Calculated properties

## amorphous InGaZnO₄ quenched at 3 K/ps, Zn atom (neighbours O at 1.91, 1.93, 2.00 and 2.16 Å; H at 1.67 Å; nearest metal Zn at 2.81 Å; 1.67 Å from the defect) at interstitial H (charge 0; as H on metal; nearest metals Zn at 1.7 Å, Zn at 1.7 Å, Ga at 2.8 Å, In at 3.1 Å and In at 3.2 Å)
r2SCAN meta-GGA results
remark: a learned potential made the glass; the structure isn't a minimum in HSE06; the isotropic part lacks core polarization; this form is never the stable one in HSE06
isotropic value of the ⁶⁷Zn hyperfine A tensor: -58.8 MHz
zinc-67 principal hyperfine parameter A of smallest magnitude: -47.7 MHz
⁶⁷Zn hyperfine tensor eigenvalue of second-largest magnitude: -49.6 MHz
principal value of A(⁶⁷Zn) with the largest magnitude: -79.0 MHz